r²SCAN gives RhCu7 (Fm-3m) a density of 9.62 g/cm³, an energy above competing phases of 2 meV/atom, a cohesive energy of 4.09 eV/atom and a states at Fermi level of 0.46 per eV per atom.
r²SCAN predicts that Ti2Nb3Ge3 (P6_3/mcm) (no spin) has a density of 7.55 g/cm³, a cohesive energy of 5.63 eV/atom and a states at Fermi level of 1.214 per eV per atom.